First-principles data

With DFT-r2SCAN, we obtain for Ba2O2F2 (No. 12) (remark: elastically unstable) a C11 of 83.1 GPa, a C12 of 50.1 GPa, a C13 of 43.7 GPa, a C22 of 91.5 GPa, a C23 of 57.6 GPa and a C33 of 101 GPa.
Calculations on BaAu2SiSe3S (P1) with r2SCAN+rVV10 yield a C45 of -0.7 GPa, a C46 of 0.6 GPa and a C56 of -3.0 GPa.
Calculations on AlZnZrMg (No. 47) with DFT-r2SCAN yield a C11 of 149 GPa, a C12 of 70.3 GPa, a C13 of 65.0 GPa, a C22 of 162 GPa, a C23 of 34.3 GPa and a C33 of 153 GPa.
With DFT-r2SCAN, we obtain for Cu8Ca3 (No. 229) a C11 of 112 GPa, a C12 of 52.5 GPa and a C44 of 34.9 GPa.
With DFT-r2SCAN, we obtain for ScMgAu2Zn2 (P-3m1) a C11 of 188 GPa, a C12 of 107 GPa, a C13 of 52.1 GPa, a C33 of 115 GPa, a C44 of 29.1 GPa and a C14 of 0.9 GPa.
With r2SCAN+rVV10, we obtain for CoCrSe4 (P2/m) a C11 of 54.6 GPa, a C12 of 38.2 GPa, a C13 of 40.0 GPa, a C22 of 131 GPa, a C23 of 40.1 GPa and a C33 of 114 GPa.
With DFT-r2SCAN, we obtain for SrPt4P6 (C2/c) a C11 of 253 GPa, a C12 of 137 GPa, a C13 of 66.6 GPa, a C22 of 271 GPa, a C23 of 73.2 GPa and a C33 of 313 GPa.
Calculations on Fe14O15 (No. 2) with r2SCAN+U yield a C11 of 265 GPa, a C12 of 123 GPa, a C13 of 116 GPa, a C22 of 276 GPa, a C23 of 119 GPa and a C33 of 279 GPa.
With DFT-r2SCAN, we obtain for Cu4Ni3Mn (No. 12) a C46 of 0.1 GPa.
Calculations on C20H14F4I2N4O2 (P-1) with r2SCAN+rVV10 yield a C24 of -1.4 GPa, a C25 of 0.6 GPa, a C26 of -0.2 GPa, a C34 of -4.8 GPa, a C35 of -14.1 GPa and a C36 of 4.8 GPa.
Calculations on ZnB2O4 (No. 15) with DFT-r2SCAN yield a C46 of -47.2 GPa.
Calculations on ZrPN3 (No. 15) with DFT-r2SCAN yield a C46 of -12.4 GPa.